Calculated properties

Calculations on a zero-bias junction of FE HfO2(001) (Pca2_1) with C-terminated TaC(111) on both sides (8 cation planes thick, rock-salt TaC strained to fit the film, single domain, polarization counted from cubic fluorite) with HSE06 band edges on the r2SCAN+rVV10 line-up (remark: this method missed its lab check; an electrode reconstructed; an interface reacted) yield a hole barrier height for polarization directed toward the interface of 2.37 eV.
With PBEsol on r2SCAN+rVV10 geometries, we obtain for an MFM capacitor at V = 0 (film: Pca21 HfO2 (001), both electrodes: Au (111)) (film: 8 cation layers, single domain, electrodes: FCC Au strained to film, interfaces: abrupt, polarization reference: cubic fluorite) (remark: the same calculation in HSE06 missed its lab check; an electrode reconstructed) a hole barrier height for polarization directed toward the interface of 1.46 eV.